Calculated properties

rev-vdW-DF2//r²SCAN+rVV10 run on clean Mo(110), reaction [C4H9S]* + Mo(NtBu)2(NMe2)2 → NMe2* + [C4H9S]Mo(NtBu)2(NMe2) (Mo(NtBu)2(NMe2)2 = bis(tert-butylimido)bis(dimethylamido)molybdenum) at a full inhibitor layer of butanethiol (bound by BuSH → C4H9S* + ½ H2; 5.9 per nm²), 1.54 nm² cell (remark: not checked against measurements; a surface atom is drawn up, over an unknown barrier; an inhibitor lifts off the surface, over an unknown barrier; from a constrained structure, not a true saddle) finished: transition-state energy relative to the separated reactants = 8.00 eV, activation barrier relative to the adsorbed state = 8.57 eV
HSE06 on r²SCAN+rVV10 geometries run on antipolar orthorhombic (Pbca) HfO2 with Al on 6.25% of the cation sites and compensating vacancies on 1.56% of the O sites, with the dopants filling adjacent cation planes in turn, normal to the polar phase's b axis, stress-free, Hf30Al2O63 cell (remark: not checked against measurements) finished: HOMO energy relative to the polar Pca2_1 phase, anion-aligned = -0.04 eV, ΔEC relative to the polar Pca21 phase (aligned at the anions) = -0.13 eV
transition-state theory on rev-vdW-DF2//r²SCAN+rVV10 (no better than guessing on published processes) run on pristine TiN(100) compared to amorphous Si3N4 bearing NH2 (4.3 nm⁻²) and NH (4.3 nm⁻²), initial uptake of bis(ethylcyclopentadienyl)ruthenium after the inhibitor CF3COOH (100 Pa; a layer with a one-molecule gap in each cell wherever it stays), precursor at 10 Pa (remark: this method missed its lab check on sticking probabilities; first steps on ideal surfaces, not a film's selectivity; one patch of a glass that a learned potential made; the slab has a lower form; this approach missed its lab check on selectivity; uptake on Si3N4 may be too high; uptake on TiN(100) may be too low) finished: log₁₀ of the uptake-rate ratio of TiN(100) to Si3N4 at 150 °C = -32.4, log₁₀ of the uptake-rate ratio of TiN(100) to Si3N4 at 250 °C = -26.1, log₁₀ of the uptake-rate ratio of TiN(100) to Si3N4 at 350 °C = -21.8
optB88-vdW//rev-vdW-DF2 run on SiH2CH3 adsorbate on the Co/Si-terminated CoSi2(110) facet (remark: the same calculation in rev-vdW-DF2 missed its lab check) finished: reaction energy to form it from the gases CH4, SiH4 and H2 = -0.82 eV
DLPNO-CCSD(T)/CBS//B3LYP-D4 plus ωB97M-V/SMD solvation with no outer waters run on complexation reaction [Au(H2O)4]³⁺ + C2O4²⁻ = [Au(C2O4)(H2O)2]⁺ + 2 H2O in water, ligand, in any protonation state: oxalate (remark: the same calculation in ωB97M-V/SMD missed its lab check; the method's mean absolute error on like measurements is 9.5 log units) finished: common logarithm of the equilibrium binding constant at 25 °C = 47.5
PBE0-D3(BJ)//ωB97X-D3(BJ) run on gas-phase DEA reaction MgFCl + e⁻ → MgCl⁻ + F (remark: not checked against measurements) finished: 0 K thermochemical threshold energy = 4.21 eV
r²SCAN+rVV10 run on clean Cu(111), reaction HexSH → C6H13S* + H* (by S-H scission; HexSH = hexanethiol), 0.88 nm² cell (remark: not checked against measurements) finished: energy change from isolated reactants to adsorbed products, surface annealed = -2.18 eV
DFT-PBEsol run on Pca2_1 HfO2:(Al,Ce) with 12.5% Al and 6.25% Ce on the cation sublattice and 3.12% charge-compensating V_O on the O sublattice, stress-free, one quasi-random Hf26Al4Ce2O62 cell, uniform polarization reversal with the polar and spacer layers swapping roles (remark: the same calculation in r2SCAN+rVV10 missed its lab check; real films switch at far lower fields) finished: Ec (intrinsic, max. path slope, forward) = 7.8 MV/cm, theoretical intrinsic coercivity from the steepest slope of the polarization-reversal path, backward = 4.0 MV/cm
DFT-r2SCAN run on the Σ29 (423)[11-2] symmetric tilt grain boundary in bcc W finished: minimum W-W internuclear distance = 2.46 Å
one-shot HSE06 on r²SCAN+rVV10 orbitals and geometries run on unsupported (112) nanosheet comprising 8 cationic layers of t-HfO2 (P42/nmc), indexed on a 3.6 × 3.6 × 5.2 Å cell, with 3 H2O taken up on each face per 36 Å² cell (remark: not checked against measurements; it may have no barrier to the lower form; some molecules are loosely bound and turn easily; sensitive to the arrangement of H; only metastable; the k-mesh can miss a band edge) finished: ionization energy averaged over both surfaces = 7.09 eV, mean electron affinity of the two faces = 0.70 eV, calculated band-gap energy (counting any surface states) = 6.39 eV
DFT-PBEsol run on aluminum substituted for nickel at the coincidence interface of NiAl(110) and oxygen-terminated alpha-quartz SiO2(0001), one antisite atom per 1.74 nm², matched at 15:8 surface cells, rotated by 30°, SiO2 strained by 2.9% and 0.8% (remark: the same calculation in r2SCAN missed its lab check; an idealized interface, with no sites tried inside the SiO2; the partner has distorted; the conductor would break within itself first; the fracture surfaces are metastable; the bare oxygen-rich face may have a lower form) finished: ΔW_sep per antisite (Rice–Wang), antisite on the NiAl fracture surface, negative if embrittling = -0.47 eV
PBE0-D3(BJ)//ωB97X-D3(BJ) run on gaseous Ta(NtBu)H2, name: (tert-butylimido)dihydridotantalum (remark: not checked against measurements) finished: ionisation energy (vertical) = 7.32 eV, adiabatic ionization energy (AIE) = 6.93 eV, vertical electron affinity EA_v = 0.62 eV
LAK with a full core hole on r²SCAN geometries run on a-InGaZnO (In:Ga:Zn = 3:1:1), O atom (neighbours Ga at 1.89 Å (which has 4 O), Zn at 1.91 Å (5 O), In at 2.11 Å (5 O), In at 2.29 Å (5 O)), defect-free, quenched sample 4, 1 eV broadening, energy scale calibrated to ZnO's measured peak (remark: not checked against measurements; a learned potential made the glass) finished: X-ray absorption cross section at the single peak of the oxygen K edge = 1.28 Mb
LAK ΔSCF on r²SCAN geometries run on metal-insulator-metal stack of monoclinic (010) ZrO2 with (001) TiN electrodes and an additional oxygen dose of 5.5 × 10¹⁴ atoms/cm², Ti atom (bonded to 2 O at 1.91 to 1.95 Å and 5 N at 2.07 to 2.59 Å; 0.4 Å outside the electrode's outer plane) in a stack (remark: atoms' shifts narrowly missed their lab check; one small model of the interface) finished: Ti 2p3/2 BE (vs. EF, calibrated to one measured line) = 456.35 eV, ΔEB(Ti 2p) relative to the mean line inside the electrode = 1.44 eV
r²SCAN+rVV10//rev-vdW-DF2 run on reaction Al(CH3)2(Cp)* → Al(CH3)(Cp)* + CH3* on Al/Co-terminated CoAl(110) (remark: this method puts whole depositions too far uphill; the slab's lower magnetic state isn't used) finished: ΔE of reaction with adsorbates at infinite separation = -1.51 eV
r²SCAN-D4//ωB97X-D3(BJ) run on the gas-phase dissociative electron attachment e⁻ + InHCl2 → InHCl + Cl⁻ (remark: not checked against measurements) finished: 0 K thermochemical threshold energy = 0.29 eV
ωB97X-D3(BJ) run on gas-phase reaction HfI4 + cyclo[NHSiH2NHSiH2] → Hf(cyclo[NSiH2NHSiH2])I3 + HI, second reactant: a molecular model of a silazane ring of two Si; surface modeled: silicon nitride finished: r(Hf–N) for the bond formed in the first product = 1.96 Å, Mayer bond index for the Hf-N bond formed in the first product = 1.21, Hf Hirshfeld charge (first product) = 0.52 e, length of the new hydrogen–iodine bond in the second reaction product = 1.61 Å, Mayer bond order (MBO) of the newly formed H–I bond in the second product = 0.99
transition-state theory on r²SCAN+rVV10 run on clean Ru(0001), reaction Ru(tmm)(CO)3 → Ru(tmm)(CO)2* + CO* (Ru(tmm)(CO)3 = tricarbonyl(trimethylenemethane)ruthenium) at a full inhibitor layer of hexanethiol (bound by HexSH → C6H13S* + ½ H2; 5.7 per nm²), 1.57 nm² cell, gas at 10 Pa (remark: not checked against measurements; a higher saddle may lie on the way; a spectator ligand has slipped on or left its metal; the inhibitors move aside, over an unknown barrier; the product can fall back, so it assumes a further step that takes 1 s; with estimated vibrations) finished: log10 of net reaction events per site per second at 150 °C, disregarding competing reactions = -25.6, log10 of net reaction events per site per second at 250 °C, disregarding competing reactions = -23.5, log10 of net reaction events per site per second at 350 °C, disregarding competing reactions = -22.0
ωB97X-D3(BJ) run on gaseous Mo(O2CH)2⁻, sextet, rearranged, anion of: bis(formato)molybdenum (remark: a ground state's spin is unsure) finished: Hirshfeld partial charge on molybdenum = 0.21 e, Hirshfeld atomic spin population of molybdenum = 4.68
HSE06 on r²SCAN geometries run on a-InGaZnO (In:Ga:Zn = 1:1:4), O atom (bonded to 1 In and 3 Zn; 3.70 Å from the defect) at interstitial H (charge +1; as a hydroxyl; nearest metals Zn at 2.4 Å, Zn at 2.4 Å, Zn at 2.5 Å, Zn at 2.7 Å and Zn at 2.8 Å) (remark: such values missed their lab check; a learned potential made the glass) finished: ¹⁷O quadrupolar coupling constant C_Q = 1.94 MHz
ωB97X-D3(BJ) run on gaseous WCl5(PMe3)⁻, triplet, anion of: pentachloro(trimethylphosphine)tungsten finished: ∠(Cl–W–P)_max = 176 degrees
PBEsol on r²SCAN geometries run on Cd1 Te1 (F-43m), He interstitial at the (111) coherent twin boundary, a rotation twin, charge 0 (remark: not checked against measurements) finished: minimum segregation energy over the fault sites (E_seg < 0 when bound) = -0.081 eV
RPBE-D3//r²SCAN+rVV10 run on CH2 adsorbed on α-cristobalite SiO2(101) with 4.9 single silanols per nm², coverage 0.61 per nm², reacted: CH3 (with H from the surface, on O) (remark: the same calculation in r2SCAN+rVV10 missed its lab check; other products may be lower) finished: reactive adsorption energy relative to the gas-phase molecule (negative = exothermic) = -3.81 eV
DFT-r2SCAN run on F_O in amorphous In-Zn oxide (In:Zn = 1:3), at an O site originally bonded to Zn at 1.97 Å, Zn at 1.99 Å, Zn at 2.06 Å, In at 2.22 Å (remark: a learned potential made the glass; not checked against measurements; one site in one model) finished: reaction energy ΔE for V_O (charge 0) + ½F2 → filled site (charge +1) with EF at the conduction band minimum (negative if favourable) = -5.25 eV, reaction energy ΔE for V_O (charge +2) + ½F2 → filled site (charge +1) with EF at the conduction band minimum (negative if favourable) = -4.42 eV